DFT results

Crystal	Case	Method	Remark	Result
amorphous oxide of In and Zn in the atomic ratio 1:1	O atom (bonded to 2 In and 2 Zn; 2.86 Å from the defect) at an O vacancy holding two H (charge +2; as one H on metal and a hydroxyl; the missing O was bonded to 3 In and 1 Zn; nearest metals Zn at 1.8 Å, In at 2.2 Å, In at 2.3 Å, In at 2.8 Å and In at 3.0 Å)	r²SCAN	such values missed their lab check; a learned potential made the glass	¹⁷O C_Q 1.68 MHz; electric-field-gradient (EFG) asymmetry η 0.85
a-In–Ga–Zn–O with cation ratio In:Ga:Zn = 1:4:1	O atom (bonded to 2 Ga and 1 Zn; 2.99 Å from the defect) at an O vacancy holding one H (charge -1; as H on metal; the missing O was bonded to 1 In, 2 Ga and 1 Zn; nearest metals Ga at 1.7 Å, Zn at 2.1 Å, In at 2.3 Å, Ga at 2.6 Å and Ga at 3.4 Å)	LAK on r2SCAN geometries	such values missed their lab check; a learned potential made the glass; metals trap two of the electrons, and in HSE06 such forms are almost never as stable as charge +1; includes a lasting rearrangement of the glass; the sign means little, as η is near 1	¹⁷O C_Q -2.99 MHz
amorphous oxide of In and Ga in the atomic ratio 1:5	O atom (bonded to 1 In and 3 Ga; 2.92 Å from the defect) at an O vacancy holding one H (charge +1; as H on metal; the missing O was bonded to 3 Ga; nearest metals Ga at 2.0 Å, Ga at 2.1 Å, Ga at 2.2 Å, In at 3.5 Å and In at 3.7 Å)	r²SCAN	such values missed their lab check; a learned potential made the glass; the sign means little, as η is near 1	¹⁷O C_Q -2.56 MHz; electric-field-gradient (EFG) asymmetry η 0.96
amorphous oxide of Ga and Zn in the atomic ratio 1:5	O atom (bonded to 4 Zn at 1.95 to 2.09 Å), pristine, quenched model 3	LAK on r2SCAN geometries	such values missed their lab check; a learned potential made the glass	¹⁷O C_Q 2.81 MHz
amorphous oxide of Ga and Zn in the atomic ratio 1:1	O atom (bonded to 1 Ga and 2 Zn at 1.79 to 1.97 Å), pristine, quenched model 6	LAK on r2SCAN geometries	such values missed their lab check; a learned potential made the glass	¹⁷O C_Q 5.50 MHz
amorphous oxide of Ga and Zn in the atomic ratio 1:2	O atom (bonded to 1 Ga and 3 Zn; 2.83 Å from the defect) at interstitial H (charge -1; as H on metal; nearest metals Zn at 1.6 Å, Zn at 1.6 Å, Ga at 3.0 Å, Zn at 3.5 Å and Zn at 3.6 Å)	r²SCAN	such values missed their lab check; a learned potential made the glass; usually not the lowest form at this charge; includes a lasting rearrangement of the glass	¹⁷O C_Q 3.03 MHz; electric-field-gradient (EFG) asymmetry η 0.78
amorphous oxide of Ga and Zn in the atomic ratio 5:1	O atom (bonded to 2 Ga; to 3 Ga without the defect; 3.92 Å from the defect) at an O vacancy holding one H (charge -1; as H on metal; the missing O was bonded to 2 Ga and 2 Zn; nearest metals Zn at 1.6 Å, Ga at 1.8 Å, Ga at 2.1 Å, Zn at 2.2 Å and Ga at 3.2 Å)	HSE06 on r2SCAN geometries	such values missed their lab check; a learned potential made the glass; metals trap two of the electrons; the sign means little, as η is near 1	¹⁷O C_Q -5.80 MHz
amorphous oxide of In and Zn in the atomic ratio 2:1	O atom (bonded to 2 In and 2 Zn; 2.60 Å from the defect) at two interstitial H from a split H2 (charge 0; as one H on metal and a hydroxyl; the metals nearest to either H are Zn at 1.7 Å, In at 2.1 Å, In at 2.6 Å, In at 2.8 Å and In at 2.9 Å)	r²SCAN	such values missed their lab check; a learned potential made the glass	¹⁷O C_Q 1.12 MHz; electric-field-gradient (EFG) asymmetry η 0.30
a-In–Ga–Zn–O with cation ratio In:Ga:Zn = 3:2:1	O atom (bonded to 2 In and 1 Ga; 3.55 Å from the defect) at an O vacancy (charge 0; the missing O was bonded to 2 In, 1 Ga and 1 Zn; nearest metals Ga at 1.5 Å, In at 2.1 Å, In at 2.6 Å, Zn at 2.9 Å and Zn at 3.0 Å)	LAK on r2SCAN geometries	such values missed their lab check; a learned potential made the glass	¹⁷O C_Q 3.96 MHz
amorphous Ga₂O₃	O atom (bonded to 3 Ga at 1.85 to 1.86 Å), pristine, quenched model 7	r2SCAN with semicore states	such values missed their lab check; a learned potential made the glass	¹⁷O C_Q 3.68 MHz
amorphous oxide of In and Ga in the atomic ratio 1:1	O atom (bonded to 1 In and 2 Ga; 3.11 Å from the defect) at an O vacancy holding two H (charge 0; as two H on metals; the missing O was bonded to 3 Ga; nearest metals Ga at 1.6 Å, Ga at 2.1 Å, Ga at 2.4 Å, In at 3.3 Å and Ga at 3.4 Å)	HSE06 on r2SCAN geometries	such values missed their lab check; a learned potential made the glass; includes a lasting rearrangement of the glass	¹⁷O C_Q 5.92 MHz
a-In–Ga–Zn–O with cation ratio In:Ga:Zn = 2:3:1	O atom (bonded to 3 In and 1 Zn; 2.61 Å from the defect) at an O vacancy holding one H (charge +1; as H on metal; the missing O was bonded to 3 In and 1 Ga; nearest metals In at 2.3 Å, In at 2.4 Å, Ga at 2.4 Å, In at 2.5 Å and Ga at 2.8 Å)	LAK on r2SCAN geometries	such values missed their lab check; a learned potential made the glass	¹⁷O C_Q -3.04 MHz
amorphous oxide of In and Ga in the atomic ratio 2:1	O atom (bonded to 1 In and 2 Ga; 2.77 Å from the defect) at an O vacancy (charge +2; the missing O was bonded to 3 In and 1 Ga; nearest metals In at 2.4 Å, Ga at 2.5 Å, In at 2.5 Å, In at 2.6 Å and Ga at 3.3 Å)	LAK on r2SCAN geometries	such values missed their lab check; a learned potential made the glass; includes a lasting rearrangement of the glass	¹⁷O C_Q 5.03 MHz
amorphous In2O3	O atom (bonded to 3 In at 2.04 to 2.16 Å), defect-free, quenched sample 5	r2SCAN with semicore states	such values missed their lab check; a learned potential made the glass	¹⁷O C_Q 1.84 MHz
a-In–Ga–Zn–O with cation ratio In:Ga:Zn = 2:1:3	O atom (bonded to 2 In, 1 Ga and 1 Zn; 3.80 Å from the defect) at interstitial H (charge +1; as a hydroxyl; nearest metals In at 2.5 Å, In at 2.7 Å, In at 2.8 Å, Zn at 2.9 Å and Zn at 3.1 Å)	HSE06 on r2SCAN geometries	such values missed their lab check; a learned potential made the glass	¹⁷O C_Q -1.62 MHz
a-In–Ga–Zn–O with cation ratio In:Ga:Zn = 1:3:6	O atom (bonded to 2 In and 2 Zn; 3.47 Å from the defect) at interstitial H (charge -1; as a hydroxyl; nearest metals Zn at 2.5 Å, Ga at 2.5 Å, Zn at 2.5 Å, Ga at 2.7 Å and Zn at 3.0 Å)	LAK on r2SCAN geometries	such values missed their lab check; a learned potential made the glass; metals trap two of the electrons, and in HSE06 such forms are almost never as stable as charge +1; includes a lasting rearrangement of the glass	¹⁷O C_Q -2.77 MHz
amorphous InGaZnO4 (cooled at 3 K/ps)	O atom (bonded to 1 In, 1 Ga and 2 Zn; 3.15 Å from the defect) at an O vacancy holding one H (charge -1; as H on metal; the missing O was bonded to 2 Ga and 2 Zn; nearest metals Ga at 1.6 Å, Zn at 1.7 Å, Zn at 2.0 Å, Ga at 2.5 Å and Zn at 3.4 Å)	r²SCAN	such values missed their lab check; a learned potential made the glass; it may ionize in a larger cell; metals trap two of the electrons, and in HSE06 such forms are almost never as stable as charge +1	¹⁷O C_Q -2.83 MHz; electric-field-gradient (EFG) asymmetry η 0.51
amorphous In-Ga-Zn oxide (In:Ga:Zn = 4:1:1)	O atom (bonded to 3 In and 1 Zn; 2.81 Å from the defect) at an O vacancy (charge 0; the missing O was bonded to 2 In, 1 Ga and 1 Zn; nearest metals Zn at 1.7 Å, Ga at 2.0 Å, In at 2.4 Å, In at 2.6 Å and Ga at 3.2 Å)	LAK on r2SCAN geometries	such values missed their lab check; a learned potential made the glass	¹⁷O C_Q 4.33 MHz
amorphous oxide of In and Zn in the atomic ratio 1:5	O atom (bonded to 4 Zn; 3.54 Å from the defect) at an O vacancy holding one H (charge +1; as H on metal; the missing O was bonded to 1 In and 3 Zn; nearest metals Zn at 2.1 Å, Zn at 2.2 Å, Zn at 2.4 Å, In at 2.4 Å and Zn at 3.1 Å)	LAK on r2SCAN geometries	such values missed their lab check; a learned potential made the glass; the sign means little, as η is near 1	¹⁷O C_Q 1.90 MHz
amorphous oxide of In and Zn in the atomic ratio 1:2	O atom (bonded to 2 In and 2 Zn at 1.98 to 2.36 Å), pristine, quenched model 7	r2SCAN with semicore states	such values missed their lab check; a learned potential made the glass	¹⁷O C_Q 2.84 MHz
amorphous In-Ga oxide (In:Ga = 1:2)	O atom (bonded to 2 In and 1 Ga; 3.10 Å from the defect) at an O vacancy (charge +2; the missing O was bonded to 3 Ga; nearest metals Ga at 2.1 Å, Ga at 2.4 Å, Ga at 2.5 Å, In at 3.2 Å and Ga at 3.3 Å)	HSE06 on r2SCAN geometries	such values missed their lab check; a learned potential made the glass	¹⁷O C_Q 5.85 MHz
amorphous oxide of Ga and Zn in the atomic ratio 2:1	O atom (bonded to 3 Ga; 3.20 Å from the defect) at interstitial H (charge -1; as H on metal; nearest metals Ga at 1.6 Å, Ga at 2.7 Å, Zn at 2.8 Å, Zn at 3.0 Å and Ga at 3.0 Å)	r²SCAN	such values missed their lab check; a learned potential made the glass; usually not the lowest form at this charge; includes a lasting rearrangement of the glass	¹⁷O C_Q 6.03 MHz; electric-field-gradient (EFG) asymmetry η 0.61
amorphous oxide of In and Zn in the atomic ratio 1:3	O atom (bonded to 1 In and 3 Zn; to 2 In and 2 Zn without the defect; 3.20 Å from the defect) at an O vacancy holding one H (charge +1; as H on metal; the missing O was bonded to 1 In and 3 Zn; nearest metals Zn at 2.0 Å, Zn at 2.1 Å, In at 2.4 Å, Zn at 2.8 Å and Zn at 3.4 Å)	HSE06 on r2SCAN geometries	such values missed their lab check; a learned potential made the glass	¹⁷O C_Q -1.74 MHz
a-In–Ga–Zn–O with cation ratio In:Ga:Zn = 1:1:2	O atom (bonded to 2 In and 1 Ga; 3.96 Å from the defect) at interstitial H (charge -1; as a hydroxyl; nearest metals Zn at 2.5 Å, Zn at 2.6 Å, Ga at 2.7 Å, In at 2.9 Å and Zn at 3.0 Å)	LAK on r2SCAN geometries	such values missed their lab check; a learned potential made the glass; metals trap two of the electrons, and in HSE06 such forms are almost never as stable as charge +1; includes a lasting rearrangement of the glass	¹⁷O C_Q 3.74 MHz